{"formula": "monoclinic HfO2", "case": "tantalum–magnesium complex (Ta_Hf–Mg_Hf), in its lowest form at each charge", "xc": "r²SCAN", "remark": "the pair may not be bound; one charge would lose its carrier to a band; not checked against measurements", "E(2-/3-) - E_VBM [eV]": 4.77, "pressure coefficient of ε(-2/-3) − E_V [meV/GPa]": 30, "d[E_C − ε(-2/-3)]/dP [meV/GPa]": -24}
{"formula": "diffusion of the Ti self-interstitial along the Σ5 (310)[001] symmetric tilt grain boundary in rock-salt TiN", "xc": "RPBE", "remark": "not checked against measurements", "E_segr vs the same defect in bulk TiN (<0 = bound) [eV]": -7.31}
{"formula": "amorphous In-Ga-Zn oxide (In:Ga:Zn = 2:1:3)", "case": "O atom (bonded to 4 Zn; 2.64 Å from the defect) at interstitial H (charge -1; as H on metal; nearest metals Zn at 1.7 Å, Zn at 1.8 Å, Zn at 1.9 Å, Ga at 3.5 Å and In at 3.5 Å)", "xc": "r²SCAN", "remark": "such values missed their lab check; a learned potential made the glass; usually not the lowest form at this charge; includes a lasting rearrangement of the glass", "¹⁷O QCC (C_Q) [MHz]": 2.18, "EFG asymmetry parameter η": 0.80}
{"formula": "the reaction H2O* → OH* + H* on Mo(321) precovered with 6.3 I per nm²", "case": "1.11 nm² cell", "xc": "rev-vdW-DF2", "breaking O-H bond distance at the TS [Å]": 1.28, "absolute value of the transition-state imaginary frequency, frozen slab [cm^-1]": 1395, "transition-state net Bader charge of the adsorbate [e]": -0.42, "ZPE(TS) − ZPE(reactant state) [eV]": -0.19}